DFT results

r²SCAN gives BaSrV$_{2}$O$_{7}$ (C2) an average distance d$_{avg}$ from Sr to the 6 nearest atoms of 2.507 angstrom and an average distance d$_{avg}$ from Ba to the 6 nearest atoms of 2.689 angstrom.
r²SCAN gives Sr$_{5}$CaAs$_{4}$P$_{2}$ (Amm2) an average distance d$_{avg}$ from Sr to the 6 nearest atoms of 3.153 angstrom.
HSE06 predicts that Ba2SrCaSe4 (Cmmm) has an average distance d$_{avg}$ from Sr to the 6 nearest atoms of 3.254 angstrom.
r²SCAN gives Sr$_{2}$Sn$_{3}$O$_{8}$ (C2/m) an average distance d$_{avg}$ from Sr to the 6 nearest atoms of 2.537 angstrom.
HSE06 gives BaSrAg$_{4}$S$_{4}$ (C2/m) an average distance d$_{avg}$ from Sr to the 6 nearest atoms of 3.043 angstrom and an average distance d$_{avg}$ from Ba to the 6 nearest atoms of 3.096 angstrom.
HSE06 gives SrCa$_{3}$SiGeO$_{8}$ (C2) an average distance d$_{avg}$ from Sr to the 6 nearest atoms of 2.513 angstrom and an average distance d$_{avg}$ from Ca to the 6 nearest atoms of 2.399 angstrom.
r²SCAN gives SrCa$_{5}$S$_{2}$Se$_{4}$ (C2/m) an average distance d$_{avg}$ from Sr to the 6 nearest atoms of 3.026 angstrom and an average distance d$_{avg}$ from Ca to the 6 nearest atoms of 2.945 angstrom.
HSE06 predicts that Ra$_{2}$Ba$_{3}$SrSe$_{6}$ (Cm) has an average distance d$_{avg}$ from Sr to the 6 nearest atoms of 3.227 angstrom and an average distance d$_{avg}$ from Ba to the 6 nearest atoms of 3.312 angstrom.
r²SCAN predicts that Ba$_{2}$SrGa$_{3}$ (P$\bar{1}$) has an average distance d$_{avg}$ from Sr to the 6 nearest atoms of 3.360 angstrom.